DFT results

According to PBEsol+DMFT, rhombohedral Cu₂NiBa (space group R3̄m) has a maximum long-time d-shell magnetic moment in the paramagnetic phase of 0.115 μ_B and an instantaneous d-shell moment (maximum over sites) of 0.940 μ_B.
At the PBEsol+DMFT level, tetragonal Co₄YBaP₄(101) (space group P4/mmm) (d_slab = 3.5 Å) shows a maximum long-time d-shell magnetic moment in the paramagnetic phase of 0.503 μ_B, an instantaneous d-shell moment (maximum over sites) of 1.449 μ_B and a quasiparticle mass renormalization of 1.680.